DFT results

Task: estimate the RPA@r2SCAN result for Mo2IrRh (space group P4/mmm).
Answer: energy of mixing from MoIr and MoRh in the P4/mmm structure -10.56 meV/atom